Computed values

formula & space group & system & method & nucleus-to-nucleus film thickness excluding hydrogen atoms [Å] & d$_{min}$ (non-H atoms only) [Å] \\
\hline
Ge$_{2}$Si & C2/m, monoclinic & (100) slab, 11.9 Å film, hydrogen-capped & r2SCAN meta-GGA & 9.852 & 2.349 \\